PBE+D3 run on RbInCu2O4 [Amm2] finished: calculated energy gap = 0.00 eV
PBE run on Ir2Mn5Zn [#38] (remark: doubtful) finished: calculated energy gap = 0.00 eV